## yttrium cobalt iron oxide (Y2CoFeO6) (C2/m)
r2SCAN+U results
volume: 10.8 Å³/atom

## intermetallic Li17Ag3Sn6 (P31m)
r²SCAN results
lowest plasmon: 11.23 eV
width of hyperbolic range: 0.23 eV

## Ti0.8Zn0.2O1.8/tungsten disulfide monolayer stack
r2SCAN with hybrid band edges results
remark: a learned potential made the glass; this method failed its lab check
electron barrier: 0.38 eV

## Cr3Pd2 (C2/m)
r²SCAN results
states at the Fermi level per eV per atom of its element (Cr 3d): 0.57
states at the Fermi level per eV per atom of its element (Pd 4d): 0.36

## cobalt (0001) bonded to α-cristobalite-structured silica (111)
r2SCAN+rVV10 with HSE06 band edges results
electron barrier: 2.67 eV

## ZnS (P63mc), electrons
HSE06 with spin–orbit coupling results
Seebeck coefficient at 300 K (doping 1e+18 per cm³): -289 μV/K
Seebeck coefficient at 300 K (doping 1e+19 per cm³): -117 μV/K
Seebeck coefficient at 300 K (doping 1e+20 per cm³): -30 μV/K

## a-O66.67Hf33.33, point defect Co_i, mean value for the sites sampled
HSE06 results
remark: this method missed its lab check; a learned potential made the glass; only 2 of 5 sites gave a value
vertical level above valence band (charge +4 to +3): 2.33 eV
vertical level below conduction band (charge +4 to +3): 3.37 eV

## CaRu2 (P63/mmc)
r2SCAN with spin–orbit coupling results
magnetic anisotropy constant: 1.31 MJ/m³
magnetic anisotropy energy: 0.22 meV per magnetic atom
magnetic anisotropy field: 16 T
magnetic hardness parameter: 6.37
bound on the energy product: 8 kJ/m³

## YIr (Pnma), 193Ir Mössbauer spectrum
r²SCAN results
quadrupole splitting (Ir): 2.59 mm/s
field gradient Vzz (Ir): 16.7 ×10²¹ V/m²
field gradient's asymmetry (Ir): 0.20

## Cs2CoPu3O12 (P-1)
r2SCAN+U results
energy above hull: 85 meV/atom
density: 6.62 g/cm³

## ABW-type RbAlSiO4, calculated at 300 K
r²SCAN results
lattice thermal conductivity within one 100 nm grain (a): 1.1 W/(m K)
lattice thermal conductivity within one 100 nm grain (c): 2.1 W/(m K)

## intermetallic ScNbMn4 (R3m)
r2SCAN with spin–orbit coupling results
orbital moments (spins along c, Sc): -0.005 μB
orbital moments (spins along a, Sc): -0.006 μB

## intermetallic CrFe2Ni6 (Fmmm)
r2SCAN with spin–orbit coupling results
magnetic anisotropy constant: 0.19 MJ/m³
magnetic anisotropy energy: 0.017 meV per magnetic atom
magnetic anisotropy field: 0.69 T
magnetic hardness parameter: 0.71
bound on the energy product: 94 kJ/m³

## intermetallic MnNi2Pd (P4/mmm)
r2SCAN with spin–orbit coupling results
magnetic anisotropy constant: -0.43 MJ/m³
magnetic anisotropy energy: -0.044 meV per magnetic atom

## Ca5Si2N6 (C2/m), point defect N_i
r2SCAN with HSE06 band edges results
remark: further charges may be stable
transition level above valence band (+3/+1): 0.04 eV

## barium titanium vanadium oxide (BaTiV2O8) (P-3m1), point defect v_O^{0}, 2d site at (1/3, 2/3, 0.03), O-rich limit
r²SCAN results
unrelaxed formation energy: 5.26 eV